Simulation summary

orthorhombic BaSr<sub>3</sub>SeTe<sub>3</sub> (space group Amm2), (010) plane strained biaxially by +2%, remaining dimensions unchanged by GGA-PBEsol → hole eff. mass (directional harmonic avg.) 0.379 m₀, energy relative to the unstrained structure 8.135 meV atom⁻¹, mean biaxial stress (tension positive) 1.732 GPa
tetragonal intermetallic Zr<sub>6</sub>VCrMn<sub>8</sub> (space group I4/mmm) by GGA-PBEsol (remark: doubtful) → S-wave velocity of the polycrystalline material 2.659 km s⁻¹, elastic-constant Debye temperature T<sub>D</sub> 365.1 K